Simulation summary

## Ti at the (10-11)[1-210] symmetric tilt grain boundary in hcp Ru, substitutional solute on the Ru site, 1.52 atoms nm⁻²
LAK + Landauer transport results
remark: the same calculation in r2SCAN missed its lab check on pure metals' clean boundaries; may not be converged
excess specific resistance relative to the clean boundary: 0.101 fΩ m²
area-normalized resistance: 0.389 fΩ m²
average electron reflection coefficient: 38.8 %
Landauer conductance divided by cross-sectional area: 0.9976 ×10¹⁵ S/m²

## Σ3 (111)[1-10] symmetric tilt grain boundary of CsCl-structured RuAl with N in interstitial sites, boundary loaded with 1.62 solute atoms per nm²
LAK + Landauer transport results
remark: the same calculation in r2SCAN missed its lab check on pure metals' clean boundaries; the solute hardly binds there; the solute's site lies off the boundary plane; may not be converged
excess specific resistance relative to the clean boundary: -0.15 fΩ m²
area-normalized resistance: 1.37 fΩ m²
average electron reflection coefficient: 65.6 %
Landauer conductance divided by cross-sectional area: 0.4772 ×10¹⁵ S/m²

## Si-doped Σ5 (001) twist grain boundary of bcc Mo, substitutional solute on the Mo site, 1.01 atoms nm⁻²
r2SCAN + Landauer transport results
remark: this method missed its lab check on pure metals' clean boundaries; may not be converged
excess specific resistance relative to the clean boundary: 0.020 fΩ m²
area-normalized resistance: 1.14 fΩ m²
average electron reflection coefficient: 58.4 %
Landauer conductance divided by cross-sectional area: 0.5137 ×10¹⁵ S/m²

## N at the Σ11 (113)[1-10] STGB of Cu (fcc), interstitial solute, N/A = 3.14 nm⁻²
r2SCAN + Landauer transport results
remark: this method missed its lab check on pure metals' clean boundaries; may not be converged
excess specific resistance relative to the clean boundary: 0.386 fΩ m²
area-normalized resistance: 0.451 fΩ m²
average electron reflection coefficient: 33.8 %
Landauer conductance divided by cross-sectional area: 0.7495 ×10¹⁵ S/m²

## interstitial O at the Σ3 (111)[1-10] symmetric tilt grain boundary in CsCl-type NiAl, 7.04 solute atoms per nm²
PBEsol + Landauer transport results
remark: the same calculation in r2SCAN missed its lab check on pure metals' clean boundaries; may not be converged
excess specific resistance relative to the clean boundary: 0.215 fΩ m²
area-normalized resistance: 0.894 fΩ m²
average electron reflection coefficient: 49.2 %
Landauer conductance divided by cross-sectional area: 0.5501 ×10¹⁵ S/m²

## S-doped Σ3 (111)[1-10] coherent twin grain boundary of fcc Ir, substitutional solute on the Ir site, 1.3 atoms nm⁻²
PBEsol + Landauer transport results
remark: the same calculation in r2SCAN missed its lab check on pure metals' clean boundaries; may not be converged
excess specific resistance relative to the clean boundary: 0.115 fΩ m²
area-normalized resistance: 0.212 fΩ m²
average electron reflection coefficient: 28.8 %
Landauer conductance divided by cross-sectional area: 1.362 ×10¹⁵ S/m²